Q: What does r2SCAN give for fcc Ir Σ9 (114)[1-10] symmetrical tilt grain boundary with Cu impurity (one solute atom per 1.25 nm²) (remark: this method missed its lab check)?
A: The E_seg at the most favorable segregation site, relative to a substitutional site in bulk Ir (negative if bound) is -0.46 eV.